crystal & system & functional & remark & hole effective mass (harmonic mean over directions) [m₀] \\
\hline
monoclinic benzene (C$_{6}$H$_{6}$) & at 2 GPa & rVV10 & doubtful & 2.023 \\